First-principles data

AMSET without the carriers' screening of phonons (r2SCAN's bands fitted to HSE06's, with spin-orbit coupling) run on Ga4SnSb2Se (space group I-42m) finished: intrinsic electron–polar-phonon scattering rate at 600 K = 13.2 per ps
AMSET without the carriers' screening of phonons (r2SCAN's bands fitted to HSE06's, with spin-orbit coupling) run on CuGePS (space group Pca21), temperature: 600, bands: hse06, carriers: electrons, doping: 19 finished: intrinsic electron–polar-phonon scattering rate at 600 K = 29.8 per ps, S (AMSET, ne = 10¹⁹ cm⁻³, T = 600 K) = -436 μV K⁻¹